DFT results

Crystal & Symmetry & Functional & Enthalpy of formation [eV/atom] \\
\hline
Fe$_{6}$ZnAlC$_{2}$ & No. 166 & r²SCAN & 0.03 \\
BaZrWN$_{4}$ & No. 19 & r²SCAN & -1.19 \\